First-principles data

Crystal, Symmetry, Case, Method, Remark, NQCC of ¹¹⁵In [MHz], ∫(ρ↑ − ρ↓) dV over the atom's Voronoi cell [electrons]
InGaZnO4, P2/m, "(Ga_Zn + N_O) complex, Ga and Zn ordered in rows, charge +1, spin 1/2, on the O site with 2 Ga and 2 Zn at a mean 2.03 Å, about Cs symmetry, nucleus: In with 6 O at 2.14 to 2.22 Å, 3.22 Å from the atom with the most spin", PBEsol on HSE06 geometries, -, 133, -0.001
bixbyite In2O3, Ia-3, "(F_i + H_i) complex, charge +1, spin 1/2, about C1 symmetry, nucleus: In with 6 O at 2.08 to 2.27 Å, 2.27 Å from the atom with the most spin", PBEsol on HSE06 geometries, the defect's images may have set the spin's place, 230, -0.004